First-principles data

Within RPBE ΔSCF on r²SCAN+rVV10 geometries, a C atom (in C3H9Si; bonded to 3 H and Si; one of 3 alike) of the adsorbed product of the step SiHMe3 → SiMe3* + H* on bare Pt(111) (coverage 0.94 per nm²) (remark: its lab check passed, but had no case like this; the program warned about the relaxation's electronic state; the product may have lower forms) is found to have a C 1s core-level binding energy (CLBE, Fermi-level reference, aligned to one measured peak) of 282.98 eV. A C atom (in C5H16NSi, which has no bond to the surface; bonded to 3 H and Si; C-Si 1.87 Å) of reacted SiMe3(NMe2) (turned into C5H16NSi (with H from the slab, with no bond to the surface)) on OH-terminated GaN(0001) with H$_{2}$O replacing OH on one in four of the top Ga atoms (adsorbed at an areal density of 0.95/nm²) was studied in HSE06 ΔSCF on r²SCAN+rVV10 geometries (remark: its lab check passed, but had no case like this; the slab has an unscreened polarization field; the surface is metastable, as it has a lower form; the slab's own field lowers the top's lines by roughly 0.2 eV against the substrate's; other products may be lower), where its C 1s BE (vs. E$_{vac}$ of the adsorbate-free surface, one-point calibration to experiment) equals 290.83 eV. An added C atom (bonded to 5 Ti at 2.04 to 2.16 Å; in the electrode's outer plane) at C on N's site (in the electrode's outer plane) in a stack of monoclinic HfO2(010) between TiN(001) electrodes was studied in PBEsol ΔSCF on r²SCAN geometries (remark: atoms' shifts narrowly missed their lab check; one small model of the interface; the stack has a lower, rebuilt form; the oxide's binding energies are probably too high), where its C 1s core-electron binding energy (CEBE) from the Fermi level, with one-line calibration to experiment equals 282.26 eV. A C atom (in CH3; bonded to 3 H, and to Si of the surface) of reacted AlMe2(OiPr) (split into C4H10AlClO (with Cl from the slab, with no bond to the surface) and CH3 (on Si)) on Si(111) with a full monolayer of Cl, one bound to each top Si atom (adsorbed at an areal density of 0.87/nm²) was studied in PBEsol ΔSCF on r²SCAN+rVV10 geometries (remark: its lab check passed, but had no case like this; other products may be lower), where its C 1s BE (vs. E$_{vac}$ of the adsorbate-free surface, one-point calibration to experiment) equals 288.89 eV. Within PBEsol ΔSCF on r²SCAN+rVV10 geometries, a C atom (bonded to 2 H, N and C; one of 3 alike) of intact adsorbed NEt3 on bare W(110) (coverage 0.88 per nm²) (remark: its lab check passed, but had no case like this) is found to have a C 1s core-level binding energy (CLBE, Fermi-level reference, aligned to one measured peak) of 285.67 eV. Within HSE06 ΔSCF on r²SCAN+rVV10 geometries, a C atom (in C2H6Ga; bonded to 3 H and Ga; one of 2 alike) of reacted GaMe3 (split into C2H6Ga (on O) and CH3 (on Al)) on bare a-Al$_{2}$O$_{3}$ (adsorbed at an areal density of 0.90/nm²) (remark: its lab check passed, but had no case like this; one small patch, and a learned potential made the glass; other products may be lower) is found to have a C 1s BE (vs. E$_{vac}$ of the adsorbate-free surface, one-point calibration to experiment) of 289.23 eV. A C atom (in C2H5Zn; bonded to 2 H, C and Zn) of the adsorbed product of the step ZnEt2 → ZnEt* + Et* on clean (110) face of TiO$_{2}$ in the rutile structure (adsorbed at an areal density of 0.87/nm²) was studied in r²SCAN ΔSCF on r²SCAN+rVV10 geometries (remark: its lab check passed, but had no case like this; the product may have lower forms), where its C 1s BE (vs. E$_{vac}$ of the adsorbate-free surface, one-point calibration to experiment) equals 289.43 eV. Within PBEsol ΔSCF on r²SCAN+rVV10 geometries, a C atom (in a molecule with no bond to the surface; bonded to O and 3 C; C-O 1.43 Å, C-C 1.52 to 1.53 Å; one of 3 alike) of intact adsorbed Hf(OtBu)4 on β-Si$_{3}$N$_{4}$ (0001) facet functionalized with NH$_{2}$ at 6.0/nm² and NH at 6.0/nm² (adsorbed at an areal density of 0.67/nm²) (remark: its lab check passed, but had no case like this) is found to have a C 1s BE (vs. E$_{vac}$ of the adsorbate-free surface, one-point calibration to experiment) of 291.13 eV. Within r²SCAN ΔSCF on r²SCAN+rVV10 geometries, a C atom (in C6H18N3Zr; bonded to 3 H and N; one of 6 alike) of the adsorbed product of the step O-H* + Zr(NMe2)4 → O-Zr(NMe2)3* + HNMe2 on hydroxylated h-La$_{2}$O$_{3}$(0001) with 10.0 OH nm⁻² (adsorbed at an areal density of 0.83/nm²) (remark: its lab check passed, but had no case like this; one of several forms of this termination; the surface is metastable, as it has a lower form; the product may have lower forms; a little less sure, as it converged slowly) is found to have a C 1s BE (vs. E$_{vac}$ of the adsorbate-free surface, one-point calibration to experiment) of 288.96 eV. Within HSE06 ΔSCF on r²SCAN+rVV10 geometries, a surface C atom (bonded to H and 3 Si; 0.1 Å below the adsorbate-free surface's top heavy atom) beside reacted acetic acid (split into C2H3O2 (on C and Si) and H (on C)) on clean 4H-SiC(11$\bar{2}$0) surface (adsorbed at an areal density of 0.93/nm²) (remark: other products may be lower) is found to have a C 1s BE (vs. E$_{vac}$ of the adsorbate-free surface, one-point calibration to experiment) of 288.24 eV and a C 1s BE shift from the substrate signal of 0.34 eV. A C atom (in C2H6N; bonded to 3 H and N; one of 2 alike) of the adsorbed product of the step Sn(NMe2)4 → Sn(NMe2)3* + NMe2* on clean TiN(100) surface (adsorbed at an areal density of 0.86/nm²) was studied in RPBE ΔSCF on r²SCAN+rVV10 geometries (remark: its lab check passed, but had no case like this; the product may have lower forms; the hole is probably overscreened in this small cell), where its C 1s core-level binding energy (CLBE, Fermi-level reference, aligned to one measured peak) equals 286.10 eV. Within PBEsol ΔSCF on r²SCAN+rVV10 geometries, a C atom (bonded to H, 2 C and Hf) of intact adsorbed HfCp(NMe2)3 on CoSi$_{2}$(111) (bare, Si-Co-Si termination) (adsorbed at an areal density of 0.91/nm²) (remark: its lab check passed, but had no case like this; partly dissociated, with a bond stretched by over 18%; the hole is probably overscreened in this small cell; a charge-transfer final state, so the main line may lie higher) is found to have a C 1s core-level binding energy (CLBE, Fermi-level reference, aligned to one measured peak) of 284.19 eV. Within HSE06 ΔSCF on r²SCAN+rVV10 geometries, a C atom (in C4H10AlO; bonded to 3 H and Al) of the adsorbed product of the step AlMe2(OiPr) → AlMe(OiPr)* + Me* on pristine wurtzite ZnO(10$\bar{1}$0) (adsorbed at an areal density of 0.75/nm²) (remark: its lab check passed, but had no case like this; the product may have lower forms) is found to have a C 1s BE (vs. E$_{vac}$ of the adsorbate-free surface, one-point calibration to experiment) of 288.70 eV. Within r²SCAN ΔSCF on r²SCAN+rVV10 geometries, a C atom (bonded to O and Co) of intact adsorbed Co(CO)3(NO) on pristine Cu(111) (adsorbed at an areal density of 1.14/nm²) (remark: its lab check passed, but had no case like this) is found to have a C 1s core-level binding energy (CLBE, Fermi-level reference, aligned to one measured peak) of 286.31 eV. A C atom (bonded to H, 2 C and Hf; one of 10 alike) of intact adsorbed HfCp2Cl2 on hydroxylated m-HfO$_{2}$($\bar{1}$11) slab with 2.3 singly coordinated and 2.3 bridge-bonded OH groups per nm² of surface (adsorbed at an areal density of 0.76/nm²) was studied in r²SCAN ΔSCF on r²SCAN+rVV10 geometries (remark: its lab check passed, but had no case like this), where its C 1s BE (vs. E$_{vac}$ of the adsorbate-free surface, one-point calibration to experiment) equals 289.61 eV. A C atom (in a molecule with no bond to the surface; bonded to 2 H, N and C; one of 4 alike) of intact adsorbed Zr(NEtMe)4 on low-cristobalite SiO$_{2}$ (101) facet carrying trimethylsilyloxy groups at 2.4/nm² and OH at 2.4/nm² (adsorbed at an areal density of 0.61/nm²) was studied in PBEsol ΔSCF on r²SCAN+rVV10 geometries (remark: its lab check passed, but had no case like this; one of several forms of this termination), where its C 1s BE (vs. E$_{vac}$ of the adsorbate-free surface, one-point calibration to experiment) equals 290.16 eV. A C atom (in C9H17HfN2; bonded to 3 H and N; 2.5 Å above the adsorbate-free surface's top heavy atom; one of 2 alike) of reacted HfCp(NMe2)3 (split into C9H17HfN2 (on Al and N) and C2H6N (on Al)) on clean AlN(10$\bar{1}$0) surface (adsorbed at an areal density of 0.59/nm²) was studied in HSE06 ΔSCF on r²SCAN+rVV10 geometries (remark: its lab check passed, but had no case like this; other products may be lower), where its C 1s BE (vs. E$_{vac}$ of the adsorbate-free surface, one-point calibration to experiment) equals 290.69 eV. A C atom (in C2H3O; bonded to O and C, and to 3 Ta of the surface) of reacted acetic acid (split into C2H3O (on Ta), O (on Ta) and H (on Ta)) on bare θ-TaN(0001), ending in Ta (adsorbed at an areal density of 1.12/nm²) was studied in r²SCAN ΔSCF on r²SCAN+rVV10 geometries (remark: its lab check passed, but had no case like this; the surface is metastable, as it has a lower form; other products may be lower), where its C 1s core-level binding energy (CLBE, Fermi-level reference, aligned to one measured peak) equals 284.87 eV. A C atom (bonded to 3 C and Ru; one of 2 alike) of intact adsorbed (2,4-dimethylpentadienyl)(ethylcyclopentadienyl)ruthenium on pristine Mo(110) (adsorbed at an areal density of 0.89/nm²) was studied in RPBE ΔSCF on r²SCAN+rVV10 geometries (remark: its lab check passed, but had no case like this; partly dissociated, with a bond stretched by over 18%), where its C 1s core-level binding energy (CLBE, Fermi-level reference, aligned to one measured peak) equals 284.83 eV. Within PBEsol ΔSCF on r²SCAN+rVV10 geometries, a C atom (in CH3; bonded to 3 H, and to Si of the surface) of reacted AlMe2(OiPr) (split into C4H10AlO (on Ge and Si) and CH3 (on Si)) on bare Si0.5Ge0.5(100), with buckled dimers (p(2×2)) (coverage 0.82 per nm²) (remark: its lab check passed, but had no case like this; one random arrangement of the alloy; other products may be lower) is found to have a C 1s BE (vs. E$_{vac}$ of the adsorbate-free surface, one-point calibration to experiment) of 288.92 eV. Within r²SCAN ΔSCF on r²SCAN+rVV10 geometries, a C atom (in C6H18HfN3; bonded to 3 H and N; one of 6 alike) of the adsorbed product of the step Ge-H* + Hf(NMe2)4 → Ge-Hf(NMe2)3* + HNMe2 on Ge(111) with a full monolayer of H, one bound to each top Ge atom (adsorbed at an areal density of 0.80/nm²) (remark: its lab check passed, but had no case like this; the product may have lower forms) is found to have a C 1s BE (vs. E$_{vac}$ of the adsorbate-free surface, one-point calibration to experiment) of 290.79 eV. A C atom (bonded to 3 H and C; C-C 1.52 Å) of intact adsorbed acetylacetone (enol) on bare β-Ga2O3(010) (coverage 0.73 per nm²) was studied in PBEsol ΔSCF on r²SCAN+rVV10 geometries (remark: its lab check passed, but had no case like this; the surface is metastable, as it has a lower form; at best metastable, as a reacted form is lower; a bond of the surface opens), where its C 1s BE (vs. E$_{vac}$ of the adsorbate-free surface, one-point calibration to experiment) equals 289.96 eV. A C atom (in C14H17Ru; bonded to 3 C and Ru; one of 2 alike) of reacted Ru(EtCp)2 (split into C14H17Ru (on Ta) and H (on Ta)) on pristine Ta(110) (adsorbed at an areal density of 0.81/nm²) was studied in r²SCAN ΔSCF on r²SCAN+rVV10 geometries (remark: its lab check passed, but had no case like this; other products may be lower), where its C 1s core-level binding energy (CLBE, Fermi-level reference, aligned to one measured peak) equals 284.57 eV. A C atom (in C3H9Si; bonded to 3 H and Si; one of 3 alike) of the adsorbed product of the step SiMe3(NMe2) → SiMe3* + NMe2* on pristine Rh(111) (adsorbed at an areal density of 1.01/nm²) was studied in PBEsol ΔSCF on r²SCAN+rVV10 geometries (remark: its lab check passed, but had no case like this; the product may have lower forms), where its C 1s core-level binding energy (CLBE, Fermi-level reference, aligned to one measured peak) equals 283.25 eV. A C atom (bonded to 3 H and C; one of 12 alike) of intact adsorbed Hf(OtBu)4 on 0.25 ML O(hcp)/Ru(0001)-(2×2) (adsorbed at an areal density of 0.57/nm²) was studied in RPBE ΔSCF on r²SCAN+rVV10 geometries (remark: its lab check passed, but had no case like this; a bond of the surface opens), where its C 1s core-level binding energy (CLBE, Fermi-level reference, aligned to one measured peak) equals 284.74 eV. A C atom (in CH3O; bonded to 3 H and O) of reacted SiMe3(OMe) (split into C3H9Si (on O) and CH3O (on Zr)) on clean monoclinic ZrO$_{2}$($\bar{1}$11) slab (adsorbed at an areal density of 0.75/nm²) was studied in HSE06 ΔSCF on r²SCAN+rVV10 geometries (remark: its lab check passed, but had no case like this; other products may be lower), where its C 1s BE (vs. E$_{vac}$ of the adsorbate-free surface, one-point calibration to experiment) equals 291.11 eV. Within RPBE ΔSCF on r²SCAN+rVV10 geometries, a C atom (in C12H10Co2O6; bonded to 2 C and 2 Co) of reacted dicobalt hexacarbonyl tert-butylacetylene (rearranged) on pristine Al(111) (adsorbed at an areal density of 0.91/nm²) (remark: its lab check passed, but had no case like this; other products may be lower; a charge-transfer final state, so the main line may lie higher) is found to have a C 1s core-level binding energy (CLBE, Fermi-level reference, aligned to one measured peak) of 284.11 eV. A C atom (bonded to H, 2 C and Ru; C-C 1.50 Å, C-Ru 2.16 Å) of intact adsorbed RuCp2 on pristine Ir(111) (adsorbed at an areal density of 0.98/nm²) was studied in RPBE ΔSCF on r²SCAN+rVV10 geometries (remark: its lab check passed, but had no case like this; partly dissociated, with a bond stretched by over 18%; at best metastable, as a reacted form is lower), where its C 1s core-level binding energy (CLBE, Fermi-level reference, aligned to one measured peak) equals 283.58 eV. Within HSE06 ΔSCF on r²SCAN+rVV10 geometries, a C atom (in a molecule with no bond to the surface; bonded to O and Co; one of 2 alike) of intact adsorbed CoCp(CO)2 on a-InGaZnO$_{4}$ functionalized with OH at 6.9 groups/nm² (adsorbed at an areal density of 0.86/nm²) (remark: its lab check passed, but had no case like this; one small patch, and a learned potential made the glass; the surface is metastable, as it has a lower form; less sure, as electrons probably drifted into a level that the hole pulls down) is found to have a C 1s BE (vs. E$_{vac}$ of the adsorbate-free surface, one-point calibration to experiment) of 292.90 eV. Within r²SCAN ΔSCF on r²SCAN+rVV10 geometries, a C atom (bonded to 3 H and N; C-N 1.47 Å; one of 3 alike) of intact adsorbed W(NtBu)2(NMe2)2 on pristine C54 TiSi$_{2}$(001) (adsorbed at an areal density of 0.64/nm²) (remark: its lab check passed, but had no case like this; the thin slab distorts; the surface is metastable, as it has a lower form; partly dissociated, with a bond stretched by over 18%; a bond of the surface opens) is found to have a C 1s core-level binding energy (CLBE, Fermi-level reference, aligned to one measured peak) of 285.18 eV. A C atom (in C2F3O2; bonded to 3 F and C) of reacted CF3COOH (split into C2F3O2 (on Cu) and H (on O)) on clean Cu$_{2}$O(111) surface (adsorbed at an areal density of 0.81/nm²) was studied in HSE06 ΔSCF on r²SCAN+rVV10 geometries (remark: its lab check passed, but had no case like this; another termination may be more stable; the surface is metastable, as it has a lower form; includes a rearrangement of the slab; other products may be lower; less sure, as electrons probably drifted into a level that the hole pulls down), where its C 1s BE (vs. E$_{vac}$ of the adsorbate-free surface, one-point calibration to experiment) equals 297.32 eV.